Simulation summary

TiPtGe2 (Pmn21, No. 31), (100) surface plane, film thickness 7.4 Å by DFT-PBEsol → density of states within about 0.2 eV of the Fermi level 0.703 states/eV per atom
In3As2Sb (P3m1, No. 156), In_Sb[0], 24-atom host supercell, chemical potentials taken from the elemental phases by PBE+D3 (remark: doubtful: it includes the strain energy of another functional's geometry) → formation energy 0.9 eV
CsCd4As3 (R-3m, No. 166), V_Cd[0] (4-fold site), 32-atom host supercell, chemical potentials taken from the elemental phases by DFT (LDA) (remark: doubtful: it includes the strain energy of another functional's geometry) → formation energy 1.2 eV
α-trigermanium tetranitride, O_N (site 3 of 4), substituted fraction x = 1/16 by r2SCAN+D3(BJ) (remark: doubtful: it includes the strain energy of another functional's geometry) → substitution energy -0.1 eV